With r²SCAN+SOC, we obtain for the (100) surface of Ti4MoC4 (I4/m) (6.8 Å film) an average DOS within approximately ±0.2 eV of the Fermi level of 0.462 states/eV per atom.
Calculations on Nb2RhCo2 (P4/mbm) with HSE yield an average DOS within approximately ±0.2 eV of the Fermi level of 0.498 states/eV per atom.
Calculations on the (110) facet of HfTi₂V₂N₅ (I4/mmm) (d_slab = 4.2 Å) with HSE yield an average DOS within approximately ±0.2 eV of the Fermi level of 0.256 states/eV per atom.
Calculations on V₃W₃Mo₂ (Immm) with HSE yield an average DOS within approximately ±0.2 eV of the Fermi level of 0.482 states/eV per atom.
Calculations on MnFe₈ (I4/mmm) with r²SCAN yield an average DOS within approximately ±0.2 eV of the Fermi level of 0.490 states/eV per atom, a spin polarisation near the Fermi level of 5.64 % and a maximum local spin moment of 2.530 μ_B.
Calculations on the (10-10) surface of Ti3Nb3Ge2Si (P-62m) (11.8 Å film) with r²SCAN yield an average DOS within approximately ±0.2 eV of the Fermi level of 0.688 states/eV per atom.
With PBEsol+SOC, we obtain for Li3NdBi2 (P-3m1) an average DOS within approximately ±0.2 eV of the Fermi level of 0.790 states/eV per atom, a maximum local spin moment of 3.090 μ_B and a largest magnitude of the atomic orbital moment μ_L of 2.156 μ_B.
With GGA-PBEsol, we obtain for the (100) facet of HfMoGe (Pnma) (d_slab = 10.4 Å) an average DOS within approximately ±0.2 eV of the Fermi level of 0.595 states/eV per atom.
With optB88-vdW, we obtain for the (101) surface of TaNbC2 (I41/amd) (11.9 Å film) an average DOS within approximately ±0.2 eV of the Fermi level of 0.322 states/eV per atom.
Calculations on V₄CrMn (P4/mmm) with r²SCAN+rVV10 yield an average DOS within approximately ±0.2 eV of the Fermi level of 0.828 states/eV per atom.
With WC, we obtain for LaZn2As2 (P-3m1) an average DOS within approximately ±0.2 eV of the Fermi level of 0.386 states/eV per atom.
With PBEsol+SOC, we obtain for PrIr2Ge2 (P4/nmm) an average DOS within approximately ±0.2 eV of the Fermi level of 1.630 states/eV per atom, a maximum local spin moment of 1.810 μ_B and a largest magnitude of the atomic orbital moment μ_L of 1.671 μ_B.
Calculations on the (10-10) facet of Zr₂Ni₄ZnAl (P-3m1) (d_slab = 10.5 Å) with HSE yield an average DOS within approximately ±0.2 eV of the Fermi level of 0.436 states/eV per atom.
With HSE, we obtain for the (100) facet of BaIr₂In₅ (Immm) (d_slab = 6.5 Å) an average DOS within approximately ±0.2 eV of the Fermi level of 0.408 states/eV per atom.
Calculations on the (110) surface of TaMn4Al3 (P4/mmm) (4.2 Å film) with r²SCAN+rVV10 (remark: doubtful) yield an average DOS within approximately ±0.2 eV of the Fermi level of 0.533 states/eV per atom and a spin polarisation near the Fermi level of -45.99 %.
With WC, we obtain for the (001) facet of Pt₂Ag₃ (I4/mmm) (d_slab = 10.3 Å) an average DOS within approximately ±0.2 eV of the Fermi level of 0.515 states/eV per atom.